{"formula": "amorphous form of Ga2O3", "case": "Ga atom (bonded to 5 O; to 4 O without the defect; 3.50 Å from the defect) at an O vacancy holding one H (charge +1; as H on metal; the missing O was bonded to 3 Ga; nearest metals Ga at 1.7 Å, Ga at 1.9 Å, Ga at 2.3 Å, Ga at 3.0 Å and Ga at 3.7 Å)", "xc": "DFT-r2SCAN", "remark": "not checked against measurements; a learned potential made the glass; without the cell's charged background, about 0.2 eV higher per unit of positive charge; with the core hole its sign may differ", "initial-state Ga 1s binding-energy shift (relative to its element's mean in the defect-free film) [eV]": 0.34, "initial-state Ga 1s binding-energy shift (relative to the same atom without the defect) [eV]": 0.13}
{"formula": "amorphous Ga-Zn oxide (Ga:Zn = 5:1)", "case": "Ga atom (bonded to 4 O; to 5 O without the defect; 2.13 Å from the defect) at an O vacancy with one H 2.4 Å away (charge -1; as H on metal; the missing O was bonded to 2 Ga and 1 Zn; the metals nearest to the vacant site are Ga at 1.5 Å, Zn at 1.7 Å, Ga at 2.1 Å, Ga at 2.6 Å and Ga at 2.9 Å)", "xc": "DFT-r2SCAN", "remark": "not checked against measurements; a learned potential made the glass; metals trap two of the electrons; without the cell's charged background, about 0.2 eV higher per unit of positive charge; with the core hole its sign may differ", "initial-state Ga 1s binding-energy shift (relative to its element's mean in the defect-free film) [eV]": 0.44, "initial-state Ga 1s binding-energy shift (relative to the same atom without the defect) [eV]": 0.45}
{"formula": "amorphous ternary oxide containing gallium and zinc in a mole ratio of 2 to 1", "case": "Ga atom (bonded to 4 O; 3.71 Å from the defect) at an O vacancy holding one H (charge +1; as H on metal; the missing O was bonded to 2 Ga and 1 Zn; nearest metals Ga at 1.8 Å, Zn at 2.1 Å, Ga at 2.7 Å, Ga at 3.6 Å and Ga at 3.6 Å)", "xc": "DFT-r2SCAN", "remark": "not checked against measurements; a learned potential made the glass; without the cell's charged background, about 0.2 eV higher per unit of positive charge; with the core hole its sign may differ", "initial-state Ga 1s binding-energy shift (relative to its element's mean in the defect-free film) [eV]": -0.14, "initial-state Ga 1s binding-energy shift (relative to the same atom without the defect) [eV]": 0.06}